Simulation summary

According to GGA-PBE, La$_2$RuAlO$_6$ (P4/mmm) has a density of states within about 0.2 eV of the Fermi energy of 0.310 states/eV per atom and a near-E$_F$ spin polarization of -19.67 %. At the GGA-PBE level, B2 TiNi (9 GPa) shows a density of states within about 0.2 eV of the Fermi energy of 1.308 states/eV per atom and an average Fermi velocity of 3.612 10⁵ m/s. According to GGA-PBE, LiAg (P3m1) (ε = +3% along [11$\bar{2}$0], all other strain components zero) has a density of states within about 0.2 eV of the Fermi energy of 0.346 states/eV per atom and an average Fermi velocity of 9.502 10⁵ m/s. At the LAK level, HfTiSi$_2$ (P2$_1$/m) (ε_[100] = -2.4%, uniaxial) shows a density of states within about 0.2 eV of the Fermi energy of 0.232 states/eV per atom. According to GGA-PBE, D022-TiGa3 (I4/mmm) (-3% uniaxial strain along [110], other dimensions held) has a density of states within about 0.2 eV of the Fermi energy of 0.346 states/eV per atom, an average Fermi velocity of 5.743 10⁵ m/s, a strain energy per atom of 12.87 meV atom⁻¹ and a tension-positive uniaxial stress of -8.589 GPa. According to DFT-LDA, RbKRe$_4$As$_4$ (C2/m) (+1.5% (010) biaxial strain) has a density of states within about 0.2 eV of the Fermi energy of 0.537 states/eV per atom. According to GGA-PBE, cubic perovskite BaFeO$_3$ (-0.5% (001) biaxial strain) has a density of states within about 0.2 eV of the Fermi energy of 0.228 states/eV per atom, a near-E$_F$ spin polarization of -23.59 %, a maximum local spin moment of 2.838 μ_B, a strain energy per atom of 0.547 meV atom⁻¹ and an average in-plane stress (σ$_{xx}$ + σ$_{yy}$)/2 (tensile > 0) of -1.527 GPa. At the GGA-PBE level, an atomically thin sheet of CuSnO$_2$ (in-plane strain: +1.5%, biaxial) (remark: doubtful) shows a density of states within about 0.2 eV of the Fermi energy of 0.298 states/eV per atom and a mean in-plane 2D stress (positive = tensile) of 1.411 N/m.